Computed values

Q: What does PBEsol give for Ge3N4 (space group P63/m) (β-Si3N4-type structure, in shear on (01-10) along [0001], other stresses relaxed) (remark: not checked against measurements)?
A: The engineering shear strain at the peak stress is 20.2 %.

Q: What does RPBE//rev-vdW-DF2 give for N₂O(ads) → N₂(ads) + O(ads) on Mo(110) at a Cl precoverage of 8.9 nm⁻² (1.12 nm² cell) (remark: the layer rearranges into a higher form than its reference, and a lower one may exist; the barrier may be far too high, as the path may not begin at the reactant's lowest pose)?
A: The reverse activation barrier from the separately adsorbed products is 3.90 eV.